First-principles data

Compound; Symmetry; System; Functional; Remark; Result
amorphous InGaZnO4 (cooled at 270 K/ps); -; "H atom (of a hydroxyl; nearest O at 0.978 and 2.33 Å; its O has Ga at 1.97 Å (which has 5 O), In at 2.22 Å (6 O), In at 2.48 Å (6 O)) at an O vacancy holding two H (charge +2; as one H on metal and a hydroxyl; the missing O was bonded to 2 In and 2 Zn; nearest metals Zn at 1.7 Å, Zn at 1.9 Å, In at 2.9 Å, In at 3.4 Å and Ga at 3.5 Å)"; LAK on r²SCAN geometries; "such values missed their lab check, which had only other elements; a learned potential made the glass; includes a lasting rearrangement of the glass"; "quadrupole coupling C_Q of ²H 0.262 MHz; field-gradient asymmetry η 0.03"
pristine monoclinic HfO2(-111); -; "C atom (bonded to 2 H, C and Ga; C-C 1.53 Å, C-Ga 2.00 Å) of intact adsorbed GaEt3, θ = 0.76 nm⁻²"; PBEsol ΔSCF on r²SCAN+rVV10 geometries; not checked against measurements; core-level C 1s binding-energy shift (relative to C bonded to 2 H, C and Ga in gaseous GaEt3) -0.81 eV
cubic copper (Cu); Fm-3m; pair of substitutional tungsten (replacing copper) and interstitial hydrogen atoms, 108-atom host supercell; RPBE on rescaled r²SCAN geometries; not checked against measurements; binding energy (of the most stable configuration found, positive if they attract) 0.198 eV
single Cu atom adsorbed on a pseudomorphic Ir bilayer on Ru(0001); -; -; RPBE; "the same calculation in r2SCAN+rVV10 missed its lab check on metal adatoms; the added element's arrangement is assumed"; adsorption energy from the free atom (negative if bound) -2.858 eV
hydroxylated α-cristobalite SiO2(101) (single silanols, 4.9 OH/nm²); -; "band of the Si-O stretch of OH bonded to Si (mixed with the bend of OH bonded to Si; motion of the slab's own bonds; the lower in wavenumber of 2 such; one mode per cell) at the reacting site after the step O-H* + MoOCl4 → O-MoOCl3* + HCl, cell covering 1.6 square nanometres"; DFT (PBEsol); the product may have lower forms; mean length of the stretching bonds 1.643 Å
otherwise H-terminated Si(001)-(2×1); -; "reaction SiH2CH3* + H* → SiH2* + CH4(g) (elimination from an adsorbed fragment; the group's CH3 leaves with the other site's H) at neighbouring atoms of two dimers in one row (Si-SiH2CH3 and Si-H), cell cross-section 2.36 nm² parallel to the surface"; ωB97M-V//r²SCAN+rVV10; not checked against measurements; reaction energy (to the separated products, at the best site found) 1.16 eV
β-Si3N4(0001) (6.0 NH2/nm², 6.0 NH/nm²); -; "N atom (in C10H24N3W; bonded to 2 C and W) of the adsorbed product of the step N-H* + W(NtBu)2(NMe2)2 → N-W(NtBu)2(NMe2)* + HNMe2, θ = 0.67 nm⁻²"; HSE06 ΔSCF on r²SCAN+rVV10 geometries; "not checked against measurements; the product may have lower forms"; core-level N 1s binding-energy shift (relative to N bonded to 2 C and W in gaseous W(NtBu)2(NMe2)2) -0.79 eV
Mo (110), bare; -; triisobutylaluminium adsorbed, cell footprint 1.54 nm²; transition-state theory on r²SCAN+rVV10; -; "Arrhenius activation energy of molecular desorption (250 °C) 3.09 eV; log10 of the prefactor of molecular desorption in s⁻¹ (250 °C) 20.8; log10 of the rate constant of molecular desorption in s⁻¹ (150 °C) -16.1; log10 of the rate constant of molecular desorption in s⁻¹ (250 °C) -9.0; log10 of the rate constant of molecular desorption in s⁻¹ (350 °C) -4.3; log10 of the rate constant of molecular desorption in s⁻¹ (450 °C) -0.8"